{"formula": "C7H8ClNOZn", "sg": "P212121", "xc": "r2SCAN+rVV10", "average partial charge on nitrogen by Bader partitioning [e]": -1.36, "average partial charge on hydrogen by Bader partitioning [e]": 0.06, "average partial charge on zinc by Bader partitioning [e]": 1.26, "average partial charge on carbon by Bader partitioning [e]": 0.22, "average partial charge on oxygen by Bader partitioning [e]": -1.22, "average partial charge on chlorine by Bader partitioning [e]": -0.68}
{"formula": "Ag4B9Se9", "sg": "P-1", "xc": "DFT-r2SCAN", "average partial charge on silver by Bader partitioning [e]": 0.35, "average partial charge on boron by Bader partitioning [e]": 0.47, "average partial charge on selenium by Bader partitioning [e]": -0.62}
{"formula": "Ir2NiTa", "sg": "P4/mmm", "xc": "DFT-r2SCAN", "average partial charge on tantalum by Bader partitioning [e]": 1.70, "average partial charge on nickel by Bader partitioning [e]": 0.02, "average partial charge on iridium by Bader partitioning [e]": -0.86}
{"formula": "AgAu2Br3Cs6", "sg": "C2/m", "xc": "r2SCAN+rVV10", "average partial charge on cesium by Bader partitioning [e]": 0.80, "average partial charge on silver by Bader partitioning [e]": -0.70, "average partial charge on gold by Bader partitioning [e]": -0.79, "average partial charge on bromine by Bader partitioning [e]": -0.83}